DFT results

Within r2SCAN, the (0001) surface of BaSnIr2O6 (space group R-3) is found to have a surface energy of 0.83 J/m2.
triclinic ordered Hf0.75Ti0.25O2(1-12) surface (space group #2) was studied in r2SCAN, where its surface energy equals 1.20 J/m2.
Within r2SCAN, rhombohedral PtBe3Al2(0001) surface (space group #160) is found to have a surface energy of 0.33 J/m2.
Within r2SCAN, tetragonal Sc4Rh3Ir(100) surface (space group #139) is found to have a surface energy of 1.88 J/m2.
Within r2SCAN, orthorhombic Al4CO4(021) surface (space group #36) (remark: may be polar) is found to have a surface energy of 1.90 J/m2.
monoclinic CaY2S3(10-1) surface (space group #12) was studied in r2SCAN, where its surface energy equals 0.65 J/m2.
Within PBEsol, orthorhombic Hf3ON(100) surface (space group #70) is found to have a surface energy of 1.60 J/m2.
Within r2SCAN+rVV10, cubic Sn3As3P(111) surface (space group #199) (remark: may be polar) is found to have a surface energy of 0.75 J/m2.
orthorhombic HoCoSn(101) surface (space group #62) was studied in r2SCAN, where its surface energy equals 1.10 J/m2.
Within r2SCAN+rVV10, orthorhombic NF3(111) surface (space group #62) is found to have a surface energy of 0.09 J/m2.
1T-TaS2(0001) surface was studied in r2SCAN+rVV10, where its surface energy equals 0.20 J/m2.
tetragonal ZnGaAl2(102) surface (space group #123) was studied in r2SCAN+rVV10, where its surface energy equals 1.00 J/m2.
tetragonal TaOF2(210) surface (space group #123) was studied in r2SCAN+rVV10, where its surface energy equals 0.27 J/m2.
tetragonal ordered Mg0.8Zn0.2Ti3N4(001) surface (space group #83) was studied in r2SCAN, where its surface energy equals 1.34 J/m2.
Within r2SCAN, triclinic Li3Ni7TiO11(111) surface (space group #1) is found to have a surface energy of 1.41 J/m2.
tetragonal NdNiSb2(001) surface (space group #129) (no spin) was studied in r2SCAN, where its surface energy equals 0.82 J/m2.
Within r2SCAN, rhombohedral AlRhO3(11-20) surface (space group #161) is found to have a surface energy of 2.32 J/m2.
Within r2SCAN, the (111) surface of KSr2V4Si2N11 (space group P4bm) (remark: may be polar) is found to have a surface energy of 1.41 J/m2.
Within r2SCAN, monoclinic Li2Ba4SrGa2P4H2S2(001) surface (space group #6) is found to have a surface energy of 0.29 J/m2.
tetragonal FeNi(001) surface (space group #141) was studied in r2SCAN, where its surface energy equals 2.37 J/m2.
The (101) surface of TiSnF6 (space group P1) was studied in r2SCAN, where its surface energy equals 0.24 J/m2.
rhombohedral LaInS2(0001) surface (space group #166) was studied in r2SCAN+rVV10, where its surface energy equals 0.22 J/m2.
Within r2SCAN, orthorhombic CaLaNiN2(210) surface (space group #62) is found to have a surface energy of 0.73 J/m2.
trigonal Hf6ON2(21-31) surface (space group #162) was studied in r2SCAN, where its surface energy equals 2.02 J/m2.